Simulation summary

According to HSE06, a neutral Zr-on-Ir antisite in IrMoNbZr (space group F-43m, #216) (calculated in a cell of 32 atoms) has a DOS within ~0.4 eV of EF of 0.368 states/eV per atom. At the PBEsol level, Hg4N2ICl (space group P63/mmc) shows an enthalpy of formation of 0.12 eV/atom.